DFT results

wurtzite AlN(0001) thin-film capacitor with its top and bottom Al(111) electrodes shorted together, 8 cation planes thick, fcc Al strained to fit the film, abrupt single-domain model, polarized from bottom to top, with one N vacancy in the layer of cation plane 7 from the bottom, one per 58 Å², neutral cell by r2SCAN+rVV10 (remark: not checked against measurements; an electrode reconstructed) => uncorrected E_vac relative to N₂ at 0 K 5.61 eV, Bader electron transfer from the defect to the bottom electrode atoms 0.11, Bader electron transfer from the defect to the top electrode atoms -0.25